DFT results

AM05 run on cubic HfMn (No. 221) finished: magnetic moment = 0.3 μB per atom
PBE+U run on rhombohedral Ag₂NiSe₂O₆ (No. 166) finished: magnetic moment = 0.0 μB per atom
DFT (PBEsol) run on stannite Cu₂CoSiS₄, (001) in-plane biaxial strain of +1.6%, no out-of-plane cell relaxation finished: magnetic moment = 0.0 μB per atom
PBE+U run on Sr₂MnSi₂O₇ melilite finished: magnetic moment = 0.0 μB per atom
DFT (PBE) run on rhombohedral K₄MoPtF₁₂ (No. 166) finished: magnetic moment = 0.1 μB per atom
vdW-DF-C09 run on rhombohedral Fe₃In₂ (No. 166), +0.5% (0001) biaxial strain finished: magnetic moment = 1.2 μB per atom
DFT (r2SCAN) run on triclinic CsMnW₂O₈ (No. 2) finished: magnetic moment = 0.0 μB per atom
PBE+rVV10L run on orthorhombic MnNi₂Zn (No. 47), strained +1.5% in shear between [010] and [100] finished: magnetic moment = 1.1 μB per atom
DFT (PBE) run on tetragonal GdCo₂Si₂ (No. 139), -1.2% uniaxial deformation along [001] finished: magnetic moment = 1.4 μB per atom
DFT (PBEsol) run on Fe3ZnC (Pm-3m) finished: magnetic moment = 0.8 μB per atom
PBE+U run on trigonal ScTl₃V₂O₈ (No. 164) finished: magnetic moment = 0.0 μB per atom
hybrid DFT (HSE06) run on tetragonal Sr₂ZrRuO₆ (No. 123) (remark: not the ground state) finished: magnetic moment = 0.2 μB per atom
DFT (PBE) run on cubic TiTaFe₂ (No. 225) finished: magnetic moment = 0.2 μB per atom
DFT (PBEsol) run on BaSrMn2O6 (P63/mmc) (remark: not the ground state) finished: magnetic moment = 0.6 μB per atom
DFT (LDA) run on tetragonal MgCd₂Mn₃Te₆ (No. 123), P = 2 GPa finished: magnetic moment = 1.1 μB per atom
DFT (PBEsol) run on monoclinic MnFeGaAs (No. 4), (010) in-plane biaxial strain of +2.25%, no out-of-plane cell relaxation finished: magnetic moment = 0.8 μB per atom